Formula, Symmetry, System, Theory, Remark, Result, measured
Au₂Al₂GeO₆, No. 12, -, r2SCAN-L, -, average electron effective mass 0.59 m0, -
Zn5In2Se8, I-4m2, -, DFT (PBEsol), -, formation enthalpy -0.6 eV/atom, -
MgCdSc₃Ag, No. 139, -2% biaxial strain in the (110) plane, DFT (r2SCAN), -, calculated E_gap 0.0 eV, -
MnRh₂In, No. 123, +1% biaxial strain in the (001) plane, DFT (r2SCAN), -, min. optical phonon freq. at Γ (imag. as negative) 136.4 cm-1, -
FeCoSi, P3m1, "+2% biaxial strain in the (11-20) plane, other dimensions held", DFT (PBEsol), -, magnetization M 1.0 μ_B/atom, -
WZn₆, No. 225, -, DFT (LDA), -, electronic DOS in a window of about ±0.2 eV centered on the Fermi energy 0.562 states/eV per atom, -
Ta₂V₄FeIr, No. 6, +1% uniaxial strain along [010], r2SCAN+rVV10, -, calculated E_gap 0.0 eV, -
Mn₆NiBi₂, No. 189, -1% biaxial strain in the (10-10) plane, MACE-MPA-0 (machine-learned potential), -, strain energy 0.608 meV/atom; mean in-plane stress σ_∥ (positive = tensile) -0.639 GPa, -
ZrNbGaC, No. 187, P-6m2 order with 0% unlike pairs, r2SCAN+rVV10, -, electronic DOS in a window of about ±0.4 eV centered on the Fermi energy 0.376 states/eV per atom; energy relative to the P6̄m2 ordering with 33% unlike pairs 22.93 meV/atom, -
DyNiAl2, Cmcm, -, DFT (PBEsol), -, electronic DOS in a window of about ±0.2 eV centered on the Fermi energy 2.174 states/eV per atom; degree of spin polarisation around E_F -75.78 %; max. atomic spin moment m_s 4.749 μ_B, -
CoCu, No. 221, at 10 GPa, r2SCAN+rVV10, -, magnetization M 0.9 μ_B/atom, -
U3Si, I4/mcm, +2.4% biaxial strain in the (100) plane, hybrid DFT (HSE06), -, calculated E_gap 0.0 eV, "unstrained U3Si (I4/mcm): band gap = 0 eV (metallic, no gap)"
β-oxygen (O), -, at 0.5 GPa, r2SCAN+D3(BJ)+SOC, -, magnetization M 1.0 μ_B/atom, -
ScSiGeTaO₈, No. 119, "+2.4% biaxial strain in the (001) plane, other dimensions held", r2SCAN+rVV10, -, hole effective mass (harmonic mean over directions) 2.723 m0, -
MnCoPd2Ni8, P-1, -, hybrid DFT (HSE06), -, calculated E_gap 0.0 eV, -
CoRhF₆, No. 148, -, DFT (PBEsol), -, average volume per atom 12 Å³/atom, -
Hf3Ti3Ni4Zn2, I4mm, I4mm order with 44% unlike pairs, DFT (r2SCAN), -, average volume per atom 15 Å³/atom, -
BAl₄N₂P₃, No. 119, -, DFT (PBEsol), -, R at 589 nm 24.30 %; n at 589 nm 2.879; k (589 nm) 0.407; n at 193 nm 2.243; k (193 nm) 2.307, -
Mo₃W₃Sn₂, No. 148, -, HSE12, -, calculated E_gap 0.0 eV, -
xenon (Xe), No. 225, started as R-3m, PET-OMat-S+D3(BJ) (machine-learned potential), -, structural energy difference ΔE relative to the fcc phase 1.05 meV/atom, -
Hf4Pd5In, P4/mmm, -, DFT (r2SCAN), -, B_0 142 GPa, -
MgHgZnS₃, No. 156, -, DFT (PBEsol), -, hole effective mass (harmonic mean over directions) 0.378 m0; modulus of rigidity (Hill average) 19.82 GPa; modulus of elasticity (Hill average) 53.88 GPa; stiffness matrix element C11 90.16 GPa; stiffness matrix element C12 50.93 GPa, -
Na₂NiCuAs₂, No. 187, -, MACE-MPA-0 (machine-learned potential), without LO-TO splitting, highest optical phonon frequency at Γ 238 cm-1, -
KMg4PAs2, P4/mmm, at 1 GPa, PET-OMAD-S (machine-learned potential), -, average volume per atom 23 Å³/atom, -